* ferberite (FeWO4) in P2/c, -2% uniaxial strain along [001]: DFT-PBEsol net magnetic moment 0.67 μB per atom
* Co in Fm-3m: DFT-PBE net magnetic moment 1.62 μB per atom [lab value: saturation moment per atom = 1.7 μB (close-packed cubic)]